DFT results

With r2SCAN0, we obtain for kesterite Cu2ZnGeS4 (I-4) an E_f of -0.67 eV per atom.
With revPBE+D3, we obtain for BaV2O6·H2O (P2_12_12_1) an elastic constant C33 of 34.4 GPa, an elastic constant C44 of 14.5 GPa and an elastic constant C66 of 25.6 GPa.